{"formula": "Ca2CuO2Cl2 (calcium copper oxychloride)", "sg": "I4/mmm", "case": "(100) surface plane, film 3.8 angstroms in thickness", "xc": "DFT-r2SCAN", "density of states within about 0.2 eV of the Fermi level [states/eV per atom]": 0.186}
{"formula": "InSbTe3", "sg": "R3m", "case": "two-dimensional (2D) nanosheet, 3-layer-thick film", "xc": "revPBE+D3(BJ)", "remark": "doubtful", "density of states within about 0.2 eV of the Fermi level [states/eV per atom]": 0.141}
{"formula": "B2 TiRu", "sg": "Pm-3m", "case": "(110) surface, 8.7 Å film", "xc": "DFT-PBE", "density of states within about 0.2 eV of the Fermi level [states/eV per atom]": 0.725}
{"formula": "FeCoPd2", "sg": "Pmmm", "xc": "DFT (LDA)", "density of states within about 0.2 eV of the Fermi level [states/eV per atom]": 1.129, "mean Fermi velocity [10⁵ m/s]": 2.509, "spin polarisation near the Fermi level [%]": -72.39, "largest spin moment on one atom [μB]": 2.914}